DFT results

formula  symmetry  theory  result
CeMnO(AsO4)  C2/c, #15  r²SCAN+U  conduction-band effective mass at 3° from the c axis 0.52 m0; electron effective mass along b 0.56 m0; me* at 3° from the (100) plane normal 0.61 m0
Ca2HgF6  Immm, #71  r²SCAN  effective mass of electrons along the crystallographic a axis 0.66 m0; electron effective mass along b 0.69 m0; electron effective mass along c 0.89 m0
C2H4N3O4PZn  Pca21, #29  r²SCAN+rVV10  electron effective mass along c 2.4 m0; effective mass of electrons along the crystallographic a axis 3.1 m0; electron effective mass along b 3.2 m0
ScSbTe3  Pnma, #62  r²SCAN+rVV10  electron effective mass along b 0.34 m0; electron effective mass along c 0.79 m0; effective mass of electrons along the crystallographic a axis 2.0 m0
Cs4UCl7  C2/m, #12  r²SCAN+U  electron effective mass along b 0.75 m0; me* at 8° from the (100) plane normal 14 m0; conduction-band effective mass at 8° from the c axis 20 m0
KNa4CuO2S  P4/mmm  r²SCAN  in-plane (ab) electron effective mass 1.2 m0; electron effective mass along c 0.51 m0
C10H15NO2  P-1, #2  r²SCAN+rVV10  effective mass of electrons (8° from the normal to the a–c plane) 11 m0; electron effective mass me* at 9° to [101] 44 m0
Ba2CaGa2P4  C2/m, #12  r²SCAN+rVV10  electron effective mass along b 0.14 m0; conduction-band effective mass at 8° from the c axis 0.83 m0; me* at 8° from the (100) plane normal 1.7 m0
Ca3V2O8  C2/m, #12  r²SCAN  me* at 9° from the (100) plane normal 2.0 m0; conduction-band effective mass at 9° from the c axis 2.7 m0; electron effective mass along b 3.0 m0
SrMn3(PO4)3  Imma, #74  r²SCAN+U  effective mass of electrons along the crystallographic a axis 0.74 m0; electron effective mass along c 1.0 m0
As2O3  P21, #4  r²SCAN+rVV10  electron effective mass me* at 9° to [10−1] 0.55 m0; electron effective mass me* at 4° to [101] 1.1 m0; electron effective mass along b 2.4 m0
CuRhSnSe4  Imma, #74  r²SCAN  effective mass of electrons along the crystallographic a axis 0.33 m0; electron effective mass along c 0.35 m0; electron effective mass along b 0.44 m0
Ba2Zr6BCl17  I4/m, #87  r²SCAN+rVV10  in-plane (ab) electron effective mass 2.9 m0; electron effective mass along c 14 m0
AuSiAs  C2, #5  r²SCAN  electron effective mass me* at 2° to [10−1] 0.25 m0; electron effective mass me* at 9° to [101] 0.35 m0; electron effective mass along b 0.54 m0
Li3RhH4  Cmcm  r²SCAN  effective mass of electrons along the crystallographic a axis 0.099 m0; electron effective mass along b 0.81 m0; electron effective mass along c 1.4 m0
K2MgBe2Se4  C2/m, #12  r²SCAN  electron effective mass along b 0.29 m0; me* (5° from [100]) 0.47 m0; effective electron mass at 5° to the ab-plane normal 1.6 m0
Tl2TiF6  P-3m1, #164  r²SCAN  in-plane (ab) electron effective mass 14 m0; electron effective mass along c 42 m0
KZnInCl4  P21/m  r²SCAN+rVV10  effective mass of electrons in the [10−1] direction 0.49 m0; electron effective mass me* at 18° to [101] 0.88 m0; electron effective mass along b 1.1 m0
NbClF8  Pcca, #54  r²SCAN+rVV10  effective mass of electrons along the crystallographic a axis 4.3 m0; electron effective mass along c 7.5 m0; electron effective mass along b 26 m0
Tl3Mn2PaS6  C2/m, #12  r²SCAN  conduction-band effective mass at 8° from the c axis 0.63 m0; me* at 8° from the (100) plane normal 1.2 m0; electron effective mass along b 1.2 m0
LiPN2  P43212, #96  r²SCAN  in-plane (ab) electron effective mass 0.66 m0; electron effective mass along c 0.68 m0
TlSr2RuO6  C2/m, #12  r²SCAN  me* (13° from [100]) 0.45 m0; electron effective mass along b 0.54 m0; effective electron mass at 13° to the ab-plane normal 0.65 m0
monoclinic BaBiO3  C2/m  r²SCAN  effective electron mass at 9° to the ab-plane normal 0.16 m0; me* (9° from [100]) 0.32 m0; electron effective mass along b 0.37 m0
Ni5Nb(PO4)6  R3, #146  r²SCAN+U  in-plane (ab) electron effective mass 8.2 m0